First-principles data

amorphous InGaZnO4 of low density (5.53 g/cm³), Zn atom (bonded to 5 O; 3.61 Å from the defect) at interstitial H (charge +1; as a hydroxyl; nearest metals Zn at 2.4 Å, In at 2.6 Å, In at 2.7 Å, Ga at 2.9 Å and In at 3.4 Å)
functional: HSE06 on r2SCAN geometries
remark: such values missed their lab check; a learned potential made the glass; includes a lasting rearrangement of the glass
quadrupole coupling C_Q of ⁶⁷Zn: -6.3 MHz

In-Ga-Zn oxide (amorphous, 3:1:2 metal atomic ratio), Zn atom (bonded to 4 O; 3.67 Å from the defect) at interstitial H (charge +1; as a hydroxyl; nearest metals Zn at 2.2 Å, Ga at 2.5 Å, Ga at 2.8 Å, Zn at 2.8 Å and In at 3.0 Å)
functional: HSE06 on r2SCAN geometries
remark: such values missed their lab check; a learned potential made the glass; the sign means little, as η is near 1
quadrupole coupling C_Q of ⁶⁷Zn: 21.6 MHz

amorphous gallium-zinc oxide (1:1 Ga:Zn), Zn atom (bonded to 4 O; 3.14 Å from the defect) at an O vacancy holding one H (charge -1; as H on metal; the missing O was bonded to 2 Ga and 2 Zn; nearest metals Ga at 1.5 Å, Ga at 1.6 Å, Zn at 1.9 Å, Zn at 2.4 Å and Zn at 2.9 Å)
functional: HSE06 on r2SCAN geometries
remark: such values missed their lab check; a learned potential made the glass; metals trap two of the electrons, and in HSE06 such forms are almost never as stable as charge +1; the sign means little, as η is near 1
quadrupole coupling C_Q of ⁶⁷Zn: -24.4 MHz

amorphous In-Ga-Zn oxide (In:Ga:Zn = 1:3:6), Zn atom (bonded to 4 O at 1.87 to 2.02 Å), defect-free, quenched sample 4
functional: LAK on r2SCAN geometries
remark: such values missed their lab check; a learned potential made the glass; the sign means little, as η is near 1
quadrupole coupling C_Q of ⁶⁷Zn: -15.6 MHz